{"compound": "BCl2H4KZn(10-1) surface", "space_group": "P21/m", "system": "Cl-terminated, with H and ZnBH2 beneath, from the bulk band edges", "method": "hybrid DFT (HSE06)", "electron affinity (EA) [eV]": 2.5}